Simulation summary

DFT-r2SCAN predicts that zirconium-site tin (SnZr) in ferroelectric orthorhombic ZrO2 (remark: this charge state isn't settled) has a QTAIM charge of the Sn atom with the defect in the +2 charge state of 2.61 e.